First-principles data

We ran r2SCAN on Hf2SnC MAX phase and found that its cell volume per atom is 17.3 Å3/atom. We ran r2SCAN on Li2BaCaH6 [Cm] and found that its magnetic moment is 0.00 μ_B/atom.